Calculated properties

When Th impurity at the Σ9 (221)[1-10] symmetric tilt grain boundary in face-centered cubic Ir (replacing iridium 3.7 Å from the grain-boundary plane, one solute atom for every 0.89 nm²) is calculated with r2SCAN (remark: this method missed its lab check), the segregation energy from a substitutional site in bulk Ir (negative if bound) is -0.98 eV.

We ran r2SCAN on chlorine at the coincidence interface joining Ir(111) to bcc Ta(110) (1 solute per 0.77 nm², 6:5 surface unit cell match, twist angle 19.5°, Ta strain 0.8% and -1.3%) (remark: not checked against measurements; an idealized interface, with no sites tried inside the Ta) and found that its segregation energy from a substitutional site in bulk Ir (negative if bound) (most stable site) is -2.09 eV.

When Th at the Ir/TaN coincidence phase boundary, (111) plane of Ir against the Ta-terminated (0001) plane of WC-type TaN (areal solute density 1/1.02 nm⁻², commensurate 16:13 surface cells, θ = 13.9°, ε(TaN) = 2.7%, 2.7%) is calculated with RPBE (remark: not checked against measurements; an idealized interface, with no sites tried inside the TaN), the segregation energy from a substitutional site in bulk Ir (negative if bound) (most stable site) is -0.63 eV.

We ran r2SCAN on S at the Ir/SiO2 coincidence phase boundary, (111) plane of Ir against the O-terminated (0001) plane of α-quartz SiO2 (areal solute density 1/0.83 nm⁻², commensurate 13:4 surface cells, θ = 13.9°, ε(SiO2) = -0.4%, -0.4%) (remark: not checked against measurements; an idealized interface, with no sites tried inside the SiO2; the partner has distorted) and found that its segregation energy from a substitutional site in bulk Ir (negative if bound) (most stable site) is -2.97 eV.

When Si at the coincidence interface of Ir(111) with Si-terminated 3C-SiC(111) (one solute atom per 0.77 nm², matched at 4:3 surface cells, rotated by 30°, SiC strained by 1.9% and 1.9%) is calculated with PBEsol (remark: not checked against measurements; an idealized interface, with no sites tried inside the SiC), the segregation energy from a substitutional site in bulk Ir (negative if bound) (most stable site) is -0.48 eV.

When S solute atom at a CSL interface of Ir(111) and Ti(0001) (1 solute per 1.02 nm², 16:13 surface unit cell match, twist angle 13.9°, Ti strain 2.7% and 2.7%) is calculated with r2SCAN (remark: not checked against measurements; an idealized interface, with no sites tried inside the Ti; the interface's composition is only metastable; a lower structure may exist; a lower, rearranged form isn't counted), the segregation energy from a substitutional site in bulk Ir (negative if bound) (most stable site) is -1.56 eV.

We ran RPBE+D4 on O at the Ir(111)/bilayer graphene coincidence interface (1 solute per 0.83 nm², 13:16 surface-cell coincidence, twist 13.9°, graphene strain -0.5% and -0.5%) (remark: not checked against measurements; an idealized interface, with no sites tried inside the graphene) and found that its segregation energy from a substitutional site in bulk Ir (negative if bound) (most stable site) is -4.34 eV.

When S at the coincidence interface of Ir(111) with Ti-terminated TiN(111) (substituting on the most compressed Ir site, one solute atom per 1.02 nm², matched at 16:13 surface cells, rotated by 13.9°, TiN strained by 0.8% and 0.8%) is calculated with r2SCAN (remark: not checked against measurements; an idealized interface, with no sites tried inside the TiN), the segregation energy from a substitutional site in bulk Ir (negative if bound) is -0.31 eV.